crystal & symmetry & case & experiment & functional & remark & result \\
\hline
orthorhombic Al4Cu2NiPt & Pmmm & - & - & PBEsol & - & density of states N(E) averaged over approximately EF ± 0.4 eV 0.250 states/eV per atom; configurational energy (P4/mmm ordering taken as zero) 10.03 meV atom⁻¹ \\
C10H8As3O6Ta & C2 & - & - & PBEsol & doubtful: it includes the strain energy of another functional's geometry & E_f -0.19 eV atom⁻¹ \\
orthorhombic C3Ge2Si4Sn & Imm2 & +0.5% biaxial strain in the (100) plane & - & rev-vdW-DF2 & - & density of states N(E) averaged over approximately EF ± 0.2 eV 0.172 states/eV per atom; total energy per atom referenced to zero strain 0.215 meV atom⁻¹; mean in-plane stress σ∥ (positive = tensile) 0.490 GPa \\
orthorhombic Mo4Nb3Ta3W4 & Amm2 & Amm2 order with 67% unlike pairs & - & PBEsol & without LO-TO splitting & top zone-centre optical mode 263 cm-1 \\
monoclinic C4H4Cl2HgN2O & P2_1/c & at 3 GPa & - & rVV10 & doubtful & mh* (harmonic average over directions) 5.391 m0 \\
orthorhombic Fe2HfSn3 & Cmmm & - & - & TM & doubtful: it includes the strain energy of another functional's geometry & E_f -0.05 eV atom⁻¹ \\
tetragonal Ba2CuO6W & I4/mmm & +2% biaxial strain in the (001) plane & - & BEEF-vdW & - & density of states N(E) averaged over approximately EF ± 0.2 eV 0.172 states/eV per atom; spin polarization near EF -79.46 %; maximum site-projected spin moment 0.613 μ_B \\
orthorhombic GeNbV2 & Ama2 & on the lattice of NbV2Si & - & r2SCAN & - & K0 215 GPa \\
cinnabar-type HgSe & P3221 & - & HgSe (F-43m): electron mass = 0.03 m_e (density-of-states) & r2SCAN+rVV10 & - & CBM effective mass 0.62 m0 \\
trigonal S4Sn2Te2Zr & P-3m1 & at 6 GPa & - & rev-vdW-DF2 & - & density of states N(E) averaged over approximately EF ± 0.2 eV 0.398 states/eV per atom \\
tetragonal CoCuNb2 & I4/mmm & +3% uniaxial strain along [110], other dimensions held & - & HSE06 & - & density of states N(E) averaged over approximately EF ± 0.2 eV 0.718 states/eV per atom; total energy per atom referenced to zero strain 12.37 meV atom⁻¹; axial stress under uniaxial loading (tensile positive) 8.816 GPa \\
orthorhombic Cl2O2Se & Fdd2 & at 2 GPa & - & DD-RSH-CAM & - & calculated energy gap 5.66 eV \\